Simulation summary

tetragonal Sc$_{3}$Co$_{2}$Sn (space group P4/mmm); r²SCAN (remark: doubtful: it relaxed to a cell whose proportions differ from the given one's by over 8%); average volume per atom 18.0 A^3/atom
tetragonal RuO$_{4}$ (space group I$\bar{4}$2m), pressure: 6 GPa; rVV10; min. optical phonon freq. at Γ (imag. as negative) 161.2 1/cm
tetragonal InGa$_{2}$P$_{3}$ (space group I$\bar{4}$m2), pressure: 8 GPa; HSE; computed direct gap E$_{g}$,dir 2.245 eV
monoclinic Ba$_{2}$Cu$_{2}$SSe$_{2}$ (space group C2/m); r²SCAN; computed E$_{g}$ 1.28 eV
monoclinic MoW$_{5}$Ru$_{2}$C$_{2}$N$_{2}$ (space group C2); GGA-PBEsol; average volume per atom 11.9 A^3/atom
hexagonal CsBeP (space group P$\bar{6}$m2); MS2; computed E$_{g}$ 1.16 eV
cubic Ge$_{3}$As$_{4}$ (space group Fd$\bar{3}$m); GGA-PBEsol; min. optical phonon freq. at Γ (imag. as negative) -34.73 1/cm
trigonal Li$_{2}$BaTe$_{2}$ (space group P$\bar{3}$m1); GGA-PBEsol (remark: without LO-TO splitting); highest-frequency Γ mode without LO–TO splitting 313 1/cm